Calculated properties

molybdenum at the Σ5 (310)[001] symmetric tilt grain boundary in bcc tungsten, segregation site: most open W, boundary area per solute atom = 0.79 nm²; r²SCAN (remark: this method missed its lab check); ΔE_seg (bulk W substitutional reference, negative = exothermic segregation) -0.10 eV